First-principles data

crystal	symmetry	functional	result
InCdKCl₄	P2₁/m	r2SCAN+rVV10	principal component of the electric field gradient at the potassium site -1.12 ×10²¹ V/m²; electric field gradient asymmetry η at the potassium nucleus 0.72; magnitude of C_Q(K) 1.63 MHz; highest K NQR frequency 0.885 MHz; principal component of the electric field gradient at the cadmium site 4.05 ×10²¹ V/m²; electric field gradient asymmetry η at the cadmium nucleus 0.83
Ga₂Zn₈Ag	C2/m	r²SCAN	number of electrons in occupied 4p states per Ga atom 3.0; mean energy of the filled gallium 4p states measured from the Fermi level -4.11 eV
Ga₃LiRb₂F₁₂	R3̄m	r²SCAN	number of electrons in occupied 4p states per Rb atom 6.0; barycentre of the filled part of the Rb 4p band referenced to the valence band edge E_v -7.12 eV; number of electrons in occupied 4s states per Ga atom 0.4; barycentre of the filled part of the Ga 4s band referenced to the valence band edge E_v -5.20 eV; number of electrons in occupied 4p states per Ga atom 0.6; barycentre of the filled part of the Ga 4p band referenced to the valence band edge E_v -3.19 eV
Ca3Ag3SiP2	P-62m	r²SCAN	real part ε_1 of the complex permittivity for 633 nm light 15; imaginary part of the dielectric constant at a wavelength of 633 nm 3.4
BeRb₂Cl₄	P2₁/m	r2SCAN+rVV10	density-of-states mass of conduction electrons 0.43 mₑ; N_c at 300 K 7e+18 cm^-3; splitting between the lowest and second-lowest conduction bands 1.40 eV; effective mass (holes) 2.1 mₑ; hole DOS mass m_dh 6.9 mₑ; effective density of states in the valence band at 300 K 4.6e+20 cm^-3
CdCl₂	R3̄m	r2SCAN+rVV10 shifted to the HSE06 gap	optical absorption edge at 1 μm⁻¹ (direct transitions only) 5.17 eV; theoretical absorption onset relative to the band gap 0.25 eV; optical absorption edge at 10 μm⁻¹ (direct transitions only) 5.85 eV; linear absorption coefficient (direct transitions, 589 nm) 0.00 per μm; ideal solar cell efficiency η (thickness L = 0.5 μm, direct absorption) 0.0 %
Mg2Au3Zn4	C2/m	r²SCAN	average Mg Bader charge 1.61 e; average Au Bader charge -1.19 e; average Zn Bader charge 0.09 e
CeBrCl₂	P2₁/m	r2SCAN+U	mean Ce Bader volume 19.4 Å^3; mean Br Bader volume 33.9 Å^3; mean Cl Bader volume 27.3 Å^3